Within RPBE, a two-dimensional crystal of WSSe (uniaxially strained in-plane by +1%, normal to a shortest lattice vector) is found to have an ionization potential (IP) of 5.2 eV. A two-dimensional crystal of GaSe (gallium selenide) was studied in MS2, where its ionization potential (IP) equals 6.0 eV. Within WC, a sheet of ZrSnS4 (+0.5% biaxial strain in its plane) is found to have an ionization potential (IP) of 6.6 eV. A two-dimensional crystal of Sn3S4Se2 (uniaxial strain of +1.5% in the sheet plane, transverse to the shortest primitive vector, no Poisson relaxation) was studied in PBE+D3(BJ), where its ionization potential (IP) equals 6.1 eV. A two-dimensional crystal of GaTe (gallium telluride) was studied in HSE06@PBE, where its ionization potential (IP) equals 5.4 eV. Within rev-vdW-DF2, a two-dimensional crystal of SnS2 (tin disulfide) is found to have an ionization potential (IP) of 6.7 eV. A two-dimensional crystal of ZrPtS2Se2 (uniaxial ε = +4.5% along the shortest lattice translation) was studied in MS2 (remark: doubtful), where its ionization potential (IP) equals 6.1 eV. Within DFT-PBEsol, a two-dimensional crystal of HfSe2 (hafnium diselenide) is found to have an ionization potential (IP) of 5.5 eV. Within DFT (LDA), a two-dimensional crystal of ordered PbSnI3.5Br0.5 (biaxially strained in plane by +2%) (remark: doubtful) is found to have an ionization potential (IP) of 6.5 eV. Within DFT-PBEsol, a two-dimensional crystal of ScGe2SbSe5 (biaxially strained in plane by +1.5%) (remark: doubtful) is found to have an ionization potential (IP) of 5.1 eV. A two-dimensional crystal of ordered Hf0.5Zr0.25Ti0.25NBr (biaxially strained in plane by +2.25%) was studied in DFT-HSE06 (remark: doubtful), where its ionization potential (IP) equals 7.2 eV. Within WC, a sheet of SnTiO3 (on the lattice of SnHfO3) is found to have an ionization potential (IP) of 5.2 eV. A two-dimensional crystal of ordered W0.25Mo0.75S2 (uniaxial ε = +4.5% along the shortest lattice translation) was studied in DFT-PBEsol, where its ionization potential (IP) equals 5.9 eV. Within optB88-vdW, a sheet of GeSb2SeTe3 (+4% biaxial strain in its plane) (remark: doubtful) is found to have an ionization potential (IP) of 4.9 eV. A two-dimensional crystal of SnPtSe4 was studied in DFT-PBE, where its ionization potential (IP) equals 5.4 eV. A two-dimensional crystal of BiSbTe3 (uniaxially strained in-plane by +0.75%, normal to a shortest lattice vector) was studied in PBE+D4, where its ionization potential (IP) equals 5.1 eV.